| formula | case | theory | remark | result |
|---|---|---|---|---|
| cubic gallium(III) arsenide | As-site Si paired with a Ga-on-As antisite defect, in the q = -1 charge state | r²SCAN | such values missed their lab check; one k-point can split like atoms by about 0.3 eV | mean initial-state As 3d binding energy shift of 2 atoms at 3.5 Å from the defect centre, relative to the pristine crystal -0.39 eV; mean initial-state As 3d binding energy shift of 2 atoms at 5.2 Å from the defect centre, relative to the pristine crystal -0.24 eV; mean initial-state As 3d binding energy shift of 2 atoms at 5.3 Å from the defect centre, relative to the pristine crystal -0.23 eV; initial-state As 3d BE shift vs. pristine bulk (one atom, 5.9 Å from defect center) -0.13 eV |
| reaction Ir(CH2CHCHCH2)(Cp)* → Ir(CH2CHCHCH2)* + (Cp)* on Ir(111) precovered with 7.4 O per nm² | periodic surface cell of 1.61 square nanometres | harmonic transition-state theory on rev-vdW-DF2 | this method missed its lab check on clean surfaces' barriers; any barrier to entering the layer is left out; DFT didn't follow the whole path; may be too fast, as any rise to the separated fragments isn't counted | log10 of the reactive uptake coefficient at 300 °C, excluding site blocking by the layer -6.0 |